First-principles data

| Formula | Symmetry | Method | MAE per unit volume [MJ/m³] | E_MCA [meV per magnetic atom] | net spin magnetization [T] |
|---|---|---|---|---|---|
| Ga6 La1 Mn1 | P4/mmm | r²SCAN+SOC | -0.56 | -0.53 | 0.23 |